PBEsol gives the (11-20) facet of MnCo3 intermetallic (P-6m2, No. 187) (slab thickness = 4.9 Å) (remark: doubtful: the cells may differ in a second way, such as a distortion that only some of them made, so their differences needn't come from the stated change) an E_vac − E_F of 4.21 eV.
PBEsol predicts that LiBaAlF6 (lithium barium aluminum fluoride) (P312, No. 149) has an elastic stiffness constant C33 of 98.74 GPa, an elastic stiffness constant C44 of 36.76 GPa, a polycrystalline Poisson's ratio ν (Hill average) of 0.308, a longitudinal acoustic velocity (polycrystalline average) of 4.920 km s⁻¹, an aggregate shear-wave velocity V_S of 2.593 km s⁻¹ and a θ_D from the mean sound velocity of 359.2 K.
optB88-vdW predicts that a neutral native Mn interstitial in MnI4 (manganese iodide) (P-1, No. 2) (calculated in a cell of 30 atoms) has a net μ_spin per cell of 25 Bohr magnetons and a largest local spin magnetic moment μ_spin of 4.060 Bohr magnetons.
r2SCAN+rVV10 predicts that Y3Sb2S (P-3m1, No. 164) has a DOS within ~0.2 eV of E_F of 0.272 states/eV per atom.
vdW-DF-cx gives Y on the Ba site in Ba2ZnAl7 intermetallic (P-4m2, No. 115) (substituted fraction x = 1/8) a DOS within ~0.4 eV of E_F of 0.292 states/eV per atom.
HSE06 gives Sr on the K site in K3B6O10Br (R3m, No. 160) (substituted fraction x = 1/6) a computed max. energy gap near E_F of 4.482 eV, a computed HOMO-LUMO gap of 1.877 eV, a net μ_spin per cell of 1 Bohr magnetons and a largest local spin magnetic moment μ_spin of 0.111 Bohr magnetons.
HISS gives the (110) surface of Co2Pt (I4/mmm) (5.6 Å film) (remark: doubtful: it includes the strain energy of another functional's geometry) an E_surf of 1.53 J m⁻².
HSE06 gives Ba3Zn11 intermetallic (Immm, No. 71) a formation energy of -0.14 eV/atom.